| Formula | Space group | Theory | AMSET-calculated electron mobility μ_e at 900 K [cm2/V·s] | Maximum n-type power factor at 900 K (AMSET) [μW/(cm K²)] | Seebeck coefficient calculated with AMSET at 900 K and an electron concentration of 10¹⁹ cm⁻³ [μV K⁻¹] | ZT at optimal n-type doping (T = 900 K, assumed κ_L) | μ_e (AMSET, 900 K, second-best axis) [cm2/V·s] | Intrinsic electron–polar-phonon scattering rate at 900 K [per ps] |
|---|---|---|---|---|---|---|---|---|
| monoclinic Ag3 O4 V1 | #15 | AMSET without the carriers' screening of phonons (r2SCAN's bands fitted to HSE06's, with spin-orbit coupling) | 2 | 5.0 | -511 | 0.37 | 2 | 563.4 |